Simulation summary

## Ba2GeAl (R3m, #160)
HISS results
density of states within about 0.2 eV of the Fermi energy: 0.576 states/eV per atom
Fermi-surface average of vF: 3.943 10⁵ m/s

## Y3PdAg2 (P-3m1)
PBEsol results
density of states within about 0.2 eV of the Fermi energy: 0.666 states/eV per atom
G_Hill: 30.32 GPa
E_VRH: 81.13 GPa
single-crystal elastic constant C11: 125.5 GPa
single-crystal elastic constant C12: 66.16 GPa
single-crystal elastic constant C13: 58.87 GPa

## SrMo2Si2C (P4/mmm)
SCAN results
density of states within about 0.2 eV of the Fermi energy: 0.403 states/eV per atom

## Rh2CuAl3 (P3m1, #156)
r2SCAN+D3(BJ)-ATM+SOC results
density of states within about 0.2 eV of the Fermi energy: 0.501 states/eV per atom